Simulation summary

Na3VOS3 (Cmc21) / DFT (r2SCAN) / electron effective mass along a: 3.5 mₑ / electron effective mass m_e* along the b direction: 5.7 mₑ / electron mass parallel to the c-axis: 14 mₑ